GaSbSeTe₂ [No. 12] | r2SCAN+D3(BJ) | E_f -0.3 eV per atom